DFT results

one S atom on free-standing monolayer h-BN with a divacancy / rev-vdW-DF2 on r2SCAN+rVV10 geometries (remark: barely checked against measurements) / Eb (most stable site, vs. free atom, positive when bound) 6.39 eV / energy relative to an adatom on the pristine sheet (at its deepest site) -5.42 eV
one Cs atom on unsupported monolayer h-BN with a hole formed by removing one N and its three neighbours, its 6 rim atoms replaced with O / rev-vdW-DF2 on r2SCAN+rVV10 geometries (remark: the same calculation in r2SCAN+rVV10 missed its lab check) / Eb at the lowest-energy site, relative to the free atom (positive = bound) 0.94 eV / transition-state energy relative to the isolated atom, for passage through the sheet 0.74 eV / energy at the most stable site relative to an adatom on the pristine sheet -0.64 eV / relative energy of the pass-through transition state (zero: adatom on pristine sheet) 1.04 eV
one Ag atom on a free-standing pristine HfSe₂ monolayer with the octahedral 1T structure / HSE06+rVV10 on r2SCAN+rVV10 geometries (remark: the same calculation in r2SCAN+rVV10 missed its lab check) / Eb at the lowest-energy site, relative to the free atom (positive = bound) 1.42 eV
copper (Cu) in Fm-3m, W-Cl pair (W on Cu's site and Cl on Cu's site), 108-site supercell, 2.47 Å apart, on lattice sites 2.53 Å apart, sharing 4 host neighbours / RPBE on rescaled r2SCAN geometries (remark: the same calculation in r2SCAN missed its lab check on indium's pairs in Cu and Ag) / binding energy (positive for attraction) -0.071 eV
lone gallium atom on a free-standing one-layer 1H-MoS₂ membrane with a top-side S vacancy dimer / RPBE on r2SCAN+rVV10 geometries (remark: the same calculation in r2SCAN+rVV10 missed its lab check) / Eb at the lowest-energy site, relative to the free atom (positive = bound) 1.89 eV / transition-state energy relative to the isolated atom, for passage through the sheet 1.99 eV / energy at the most stable site relative to an adatom on the pristine sheet -1.13 eV / relative energy of the pass-through transition state (zero: adatom on pristine sheet) 2.75 eV
one platinum atom on free-standing graphene with a six-atom hole (one ring) whose 6 rim atoms are replaced by oxygen / r2SCAN+rVV10 (remark: this method missed its lab check) / Eb at the lowest-energy site, relative to the free atom (positive = bound) 2.59 eV / transition-state energy relative to the isolated atom, for passage through the sheet -0.55 eV / ΔE at the most stable site vs. bulk Pt 3.52 eV / energy relative to bulk Pt at the transition state for passing through 5.56 eV / energy at the most stable site relative to an adatom on the pristine sheet -0.84 eV / relative energy of the pass-through transition state (zero: adatom on pristine sheet) 1.20 eV
one Mg atom on free-standing monolayer h-BN with a four-atom hole (one B and its three neighbours) / HSE06+rVV10 on r2SCAN+rVV10 geometries (remark: the same calculation in r2SCAN+rVV10 missed its lab check) / Eb at the lowest-energy site, relative to the free atom (positive = bound) 0.23 eV / transition-state energy relative to the isolated atom, for passage through the sheet 0.53 eV / energy at the most stable site relative to an adatom on the pristine sheet -0.07 eV / relative energy of the pass-through transition state (zero: adatom on pristine sheet) 0.69 eV
one Bi atom on an ideal, vacancy-free GaS ML membrane (freestanding) / rev-vdW-DF2 on r2SCAN+rVV10 geometries (remark: the same calculation in r2SCAN+rVV10 missed its lab check) / Eb at the lowest-energy site, relative to the free atom (positive = bound) 0.24 eV / transition-state energy relative to the isolated atom, for passage through the sheet 2.78 eV